{"compound": "GaMnCu₂", "space_group": "Fm3̄m, #225", "method": "r2SCAN-L", "electronic DOS in a window of about ±0.2 eV centered on the Fermi energy [states/eV per atom]": 0.318, "average electron speed at the Fermi level [10⁵ m/s]": 7.916, "DOS spin polarization near E_F [%]": -2.20, "largest local spin magnetic moment μ_spin [Bohr magnetons]": 3.687}